[harmonic transition-state theory on RPBE//rev-vdW-DF2] surface reaction Cu(P(CH₃)₃)_ads → Cu_ads + P(CH₃)₃_ads on Cu(111): base-10 logarithm of the forward reaction rate constant in s⁻¹ at 200 °C = 1.4, base-10 logarithm of the forward reaction rate constant in s⁻¹ at 300 °C = 3.3, base-10 logarithm of the forward reaction rate constant in s⁻¹ at 400 °C = 4.6, log₁₀(k_−1/s⁻¹), reverse step, per site with θ = 1 for each reacting adsorbate, T = 300 °C = 8.3
[DFT-PBEsol] H/Si(100)-(2×1) at 1 ML coverage (one H on each dimerized Si), band of the bend of SiH bonded to three Si (6 modes per cell) at the reacting site after the step Si-H* + SiCl4 → Si-SiCl3* + HCl, 1.2 nm² cell (remark: the product may have lower forms): harmonic vibrational frequency (intensity-weighted average) = 582 1/cm